{"compound": "SnCu₂STeSe", "space_group": "P2₁, monoclinic", "method": "vdW-DF-cx", "remark": "doubtful: it includes the strain energy of another functional's geometry", "alloy formation enthalpy from the Cmc21 parent compounds Cu₂SnSSe₂ and Cu₂SnSTe₂ [meV atom⁻¹]": 3.635}